GGA-PBEsol predicts that monoclinic Nb2V2Si3 (C2/m) has a formation energy per atom of -0.41 eV/atom.
GGA-PBEsol predicts that orthorhombic InGaPSb (Pmmm) has a mean density of states in a window of roughly ±0.2 eV centred on EF of 0.484 states/eV per atom and an avg. Fermi velocity vF of 8.527 10⁵ m/s.
HSE gives a free-standing 2D crystal of WMo2S6 (under an in-plane biaxial strain of +3%) an E_vac − E_CBM of 4.71 eV.
r2SCAN+D3(BJ) predicts that monoclinic InBiSb2S3Te3 (Pm) has an average volume per atom of 28.8 Å3/atom.